Calculated properties

Formula, Symmetry, System, Functional, Remark, Calculated bandgap in the monolayer limit [eV]
hexagonal tantalum(IV) selenide (TaSe2), No. 194, layer: kind 1 of 2, r2SCAN+rVV10, -, 0.00
hexagonal tungsten(IV) telluride (WTe2), No. 187, -, HSE06 hybrid DFT, -, 1.49
monoclinic aluminium trichloride (AlCl3), No. 12, -, r2SCAN+rVV10, -, 6.29
orthorhombic LiSb2F7, No. 62, -, HSE06 hybrid DFT, -, 5.43
monoclinic Tb(NO3)3, No. 14, -, HSE06 hybrid DFT, 4f levels left out, 5.37
monoclinic ordered Zr0.5Ti0.5Br2, No. 8, -, HSE06 hybrid DFT, -, 1.15
BaSeS, Cmcm, -, HSE06 hybrid DFT, -, 2.34
monoclinic IrWSe4, No. 8, -, HSE06 hybrid DFT, -, 1.39
C18H4CuF10N2O4, P-1, -, HSE06 hybrid DFT, -, 3.37
BiSb7Te12, C2/m, -, HSE06 hybrid DFT, -, 1.12
orthorhombic ordered DySI0.5Br0.5, No. 25, -, HSE06 hybrid DFT, 4f levels left out, 3.71
rhombohedral MgAsSe3, No. 148, -, r2SCAN+rVV10, -, 1.78